single Zr adatom on the Si-terminated (130) surface of C49-ZrSi2, bulk-truncated surface, most stable termination by r²SCAN (remark: not checked against measurements; its lowest form is Si vacancy plus Si adatom plus Zr adatom; a lower path may exist; may depend on the cell's size; uses lower magnetic states in which it wasn't relaxed; this ideal face wouldn't be stable in equilibrium) -> hop-rate prefactor across [001] (Vineyard, harmonic approximation) 140 THz, size of the imaginary frequency along the reaction coordinate at the transition state, jump across [001] 1.7 THz